First-principles data

Formula; Symmetry; Method; Remark; Result
C2H10Li2N2O8S2; C2/c; r2SCAN+rVV10; -; "elastic tensor component C44 22.4 GPa; elastic tensor component C55 20.3 GPa; elastic tensor component C66 17.4 GPa; elastic tensor component C15 1.9 GPa; elastic tensor component C25 -0.4 GPa; elastic tensor component C35 2.6 GPa"
Sm2OSeF2; P63/m; r2SCAN; 4f levels left out; "energy above the hull (EAH) 0.0 meV/atom; ρ 7.04 g cm⁻³"